Simulation summary

Formula	Symmetry	Method	Remark	ΔH_mix relative to Cs2H2SSe (P-1) and K2H2SSe (P-1) [meV per atom]
triclinic Cs3KH4S2Se2	P1, #1	r2SCAN+D3(BJ)	doubtful: it includes the strain energy of another functional's geometry	13.33